Within r2SCAN meta-GGA, La4SeO (space group Cm, monoclinic) is found to have a calculated density of 5.852 g/cm³, an average nearest-neighbor distance of 2.644 Å, a lattice parameter along the a axis of 26.45 Å, a lattice constant b of 3.958 Å, a cell length c of 7.331 Å and a lattice parameter β (conventional cell) of 105.8 °.
Within EAM (force field), Ta2PtTi3 (space group R-3m) is found to have an elastic stiffness c44 of 41.56 GPa, a Hill-averaged Poisson ratio of 0.362, a polycrystalline P-wave velocity of 4.435 km/s, a shear sound speed (polycrystalline) of 2.062 km/s and an elastic Debye temperature θD of 264.5 K.
Within HSE06 hybrid DFT, MgAs2 (space group I4_122, tetragonal) is found to have a calculated band gap of 1.53 eV.
Within DFT (PBEsol), Ga3AlPBi3 (space group Amm2, orthorhombic) is found to have an elastic Debye temperature θD of 199.1 K.
MgCdZn2Te2S2 (space group Cm, monoclinic) was studied in SevenNet-0+D3(BJ) (machine-learned potential), where its formation energy from the elements equals -0.69 eV atom⁻¹.
BaCF (space group C2/m, monoclinic) (+2.4% biaxial strain in the (001) plane, other dimensions held) was studied in BEEF-vdW, where its strain energy per atom equals 6.574 meV per atom and its average of the two in-plane principal stresses (tension taken as positive) equals 2.042 GPa.
MgCdS2 (space group P-4m2, tetragonal) was studied in r2SCAN+D4, where its mean high-frequency relative permittivity equals 4.519, its directionally averaged long-wavelength refractive index equals 2.126 and its birefringence Δn (ne − no) equals -0.009.
MgCd3S4 (space group P-43m, cubic) (-1.6% biaxial strain in the (001) plane) was studied in HSE06 hybrid DFT, where its calculated density equals 4.150 g/cm³, its average nearest-neighbor distance equals 2.484 Å, its shortest bond length from Mg to its first coordination sphere equals 2.451 Å, its longest Mg–X distance (X = first-shell neighbor) equals 2.451 Å and its strain perpendicular to the (001) plane equals 2.216 %.
In2Ga3P3Se3 (space group Pmm2, orthorhombic) was studied in r2SCAN meta-GGA, where its formation energy from the elements equals -0.57 eV atom⁻¹.
V3Te (space group Pm-3n, cubic) was studied in DFT-LDA, where its formation energy from the elements equals -0.23 eV atom⁻¹.
Within DFT (PBEsol), MoAl2 (space group Cmcm, orthorhombic) is found to have a N(E) within ~0.2 eV of EF of 0.298 states/eV per atom, a GH of 104.0 GPa, an isotropic Young's modulus in the Voigt–Reuss–Hill (VRH) scheme of 255.3 GPa, a Hill-averaged Poisson ratio of 0.227, a polycrystalline P-wave velocity of 7.275 km/s and a shear sound speed (polycrystalline) of 4.322 km/s.
Gd3RbK2S6 (space group C2/m, monoclinic) was studied in v2-sregTM (remark: doubtful), where its effective mass of electrons equals 0.52 m₀.
Mg2AgGaTe4 (space group I-42m) was studied in DFT-LDA, where its volume per atom equals 30.7 Å³/atom.
ZrPd5 (space group Cmmm) was studied in HSE06 hybrid DFT, where its volume per atom equals 15.7 Å³/atom.
Within r2SCAN meta-GGA, AlP (space group P4_2/mnm, tetragonal) (-1.5% uniaxial strain along [001]) is found to have a strain energy per atom of 2.126 meV per atom and a uniaxial stress (tension positive) of -2.125 GPa.
Within DFT (PBEsol), VRu2 (space group Immm, orthorhombic) (+1.6% biaxial strain in the (100) plane) (remark: without LO-TO splitting) is found to have a top zone-centre optical mode of 225 cm⁻¹.